{"formula": "α-cristobalite SiO2(101) with 4.9 single silanols per nm²", "case": "band of the skeletal bend at N bonded to two C and Si (mixed with the skeletal bend at Si bonded to two C, N and O; rock of CH3 bonded to C; one mode per cell) at the reacting site after the step O-H* + SiMe3(NEt2) → O-SiMe2(NEt2)* + CH4, 1.6 nm² cell", "xc": "rev-vdW-DF2", "remark": "not checked against measurements; the product may have lower forms", "infrared intensity (per cell, field normal to the surface) [km/mol]": 38}